Calculated properties

HSE06 gives Mg_i in cubic diamond (C) (charge-neutral) (remark: from a small supercell, whose images affect the defect strongly) a distance from Mg to C (the 4th to 5th nearest C) of 1.82 Å, a stretching force constant between Mg and C (the 4th to 5th nearest C) of 21.8 eV/Å², a distance from Mg to C (the 6th to 7th nearest C) of 1.90 Å, a stretching force constant between Mg and C (the 6th to 7th nearest C) of 15.7 eV/Å², a distance from Mg to C (the 8th to 9th nearest C) of 1.94 Å and a stretching force constant between Mg and C (the 8th to 9th nearest C) of 13.0 eV/Å².